Calculated properties

| compound | space group | method | remark | energy of mixing from PtHg4Cu3 and PtAg4Cu3 in the Pmmm structure [meV/atom] |
|---|---|---|---|---|
| PtAgHg3Cu3 | Pmmm | SevenNet-0 (machine-learned potential) | doubtful: the cell and its end members may not have kept one structure | -7.127 |